Calculated properties

Q: What does PBE give for the point defect Cd_Li in Ag3I4Li (P-43m, cubic) (1 in 4) (remark: doubtful: the moment doesn't fit the electron count, so bands are partly filled on this k-mesh)?
A: The M_tot per cell is 0.750 μB and the highest spin magnetic moment among all atomic sites is 0.475 μB.

Q: What does r2SCAN give for the point defect Fe_Zn (site 1 of 5) in CdO6Zn5 (P3m1, trigonal) (1 in 15) (remark: doubtful: the moment doesn't fit the electron count, so bands are partly filled on this k-mesh)?
A: The M_tot per cell is 4.6 μB and the highest spin magnetic moment among all atomic sites is 3.591 μB.

Task: estimate the r2SCAN result for the point defect Ta_Hf (site 2 of 2) in ordered Hf0.75Zr0.25O2 (P-4m2, tetragonal) (1 in 12).
Answer: M_tot per cell 1 μB and highest spin magnetic moment among all atomic sites 0.376 μB

Q: What does LDA give for the point defect V_Ge^{0} in GeN2OSi (Cm, monoclinic) (30-atom cell)?
A: The M_tot per cell is 4 μB and the highest spin magnetic moment among all atomic sites is 0.395 μB.

Task: estimate the PBEsol result for the point defect Ba_Y in AgCl6Cs2Y (Fm-3m, cubic) (1 in 4).
Answer: M_tot per cell 0.994 μB and highest spin magnetic moment among all atomic sites 0.150 μB

Task: estimate the PBE result for the point defect N_O (site 2 of 2) in strontium titanate (SrTiO3) (P4/mmm, tetragonal) (under +1% of biaxial strain in the (001) plane, 16.7% N).
Answer: M_tot per cell 0.984 μB and highest spin magnetic moment among all atomic sites 0.465 μB

Task: estimate the LDA result for the point defect Br_i^{0} in rhombohedral chromium tribromide (32-atom cell).
Answer: M_tot per cell 23 μB and highest spin magnetic moment among all atomic sites 3.173 μB

Q: What does LDA give for the point defect N_O in brucite-type H2NiO2 (under +0.75% of biaxial strain in the (0001) plane, 5.56% N)?
A: The M_tot per cell is 17 μB and the highest spin magnetic moment among all atomic sites is 1.573 μB.

Q: What does vdW-DF-cx give for Pb substituting for In in InAlO3 (R32) (1 in 8)?
A: The M_tot per cell is 0.926 μB and the highest spin magnetic moment among all atomic sites is 0.210 μB.

Task: estimate the PBE result for Fe substituting for Sn (next to 5 S and 1 Se) in Sn2S3Se (Ima2) (1 in 8).
Answer: M_tot per cell 1.998 μB and highest spin magnetic moment among all atomic sites 1.708 μB

Task: estimate the mBJ result for the point defect As_O (site 1 of 3) in tantalum pentoxide (Ta2O5) (Pbam, orthorhombic) (1 in 20).
Answer: M_tot per cell 1 μB and highest spin magnetic moment among all atomic sites 0.487 μB

Task: estimate the LDA result for the point defect Al_Si in titanium orthosilicate (TiSiO4) (P-6m2, hexagonal) (1 in 6) (remark: doubtful: the moment doesn't fit the electron count, so bands are partly filled on this k-mesh).
Answer: M_tot per cell 0.778 μB and highest spin magnetic moment among all atomic sites 0.109 μB